| crystal | space group | system | theory | remark | result |
|---|---|---|---|---|---|
| CaCdGe | P4/nmm | on the lattice of CaMgGe | DFT-PBEsol | - | mean density of states in a window of roughly ±0.2 eV centred on E$_F$ 0.218 states/eV per atom |
| CdNbPd$_2$ | P4/mmm, tetragonal | - | vdW-DF-C09 | - | mean density of states in a window of roughly ±0.2 eV centred on E$_F$ 0.491 states/eV per atom; mean magnitude of the group velocity on the Fermi surface 5.320 10⁵ m/s |
| ordered In$_2$S$_{0.5}$Se$_{0.5}$ | C2/m, monoclinic | - | rVV10 | - | mean density of states in a window of roughly ±0.2 eV centred on E$_F$ 0.262 states/eV per atom; shear modulus (VRH average) 12.52 GPa; VRH-averaged elastic modulus E 32.33 GPa; ν (Hill average) 0.291; aggregate compressional wave velocity V$_P$ 2.779 km/s; S-wave velocity of the polycrystalline material 1.509 km/s |
| BaAgSn | P-6m2, hexagonal | - | DFT (LDA) | doubtful | mean density of states in a window of roughly ±0.2 eV centred on E$_F$ 0.372 states/eV per atom |
| In2NiCu | P4/mmm | - | HSEsol | - | mean density of states in a window of roughly ±0.2 eV centred on E$_F$ 0.201 states/eV per atom; mean magnitude of the group velocity on the Fermi surface 11.72 10⁵ m/s |
| YAu2In2 | I4/mmm | - | MS2 | - | mean density of states in a window of roughly ±0.2 eV centred on E$_F$ 0.473 states/eV per atom |
| Ti$_3$Au$_2$NiInAl$_2$ | Amm2, orthorhombic | in the Ti$_3$Ir$_2$NiInAl$_2$ lattice | optPBE-vdW | - | mean density of states in a window of roughly ±0.2 eV centred on E$_F$ 0.797 states/eV per atom |
| Sc$_2$ZrMg | Pmm2, orthorhombic | - | r2SCAN+SOC | - | mean density of states in a window of roughly ±0.2 eV centred on E$_F$ 1.346 states/eV per atom; mean magnitude of the group velocity on the Fermi surface 1.958 10⁵ m/s |
| Nb$_3$Pd | Cmmm, orthorhombic | - | DFT-r2SCAN | - | mean density of states in a window of roughly ±0.2 eV centred on E$_F$ 0.803 states/eV per atom; mean magnitude of the group velocity on the Fermi surface 4.781 10⁵ m/s; Drude plasma energy ħω_p averaged over directions 6.047 eV; ρ × λ (directional average) 7.970 10⁻¹⁶ Ω m² |
| CaLa2GeO | P4/mmm | on the lattice of CaLa2SnO | r2SCAN+rVV10 | - | mean density of states in a window of roughly ±0.2 eV centred on E$_F$ 0.850 states/eV per atom |
| Ti$_3$AgGa$_2$ | P4/mmm, tetragonal | - | rev-vdW-DF2 | - | mean density of states in a window of roughly ±0.2 eV centred on E$_F$ 0.930 states/eV per atom |
| Ta$_2$GaC | R3m, rhombohedral | - | DFT-PBEsol | - | mean density of states in a window of roughly ±0.2 eV centred on E$_F$ 0.344 states/eV per atom; mean magnitude of the group velocity on the Fermi surface 5.521 10⁵ m/s; shear modulus (VRH average) 128.5 GPa; VRH-averaged elastic modulus E 320.9 GPa; C11 376.0 GPa; C12 114.6 GPa |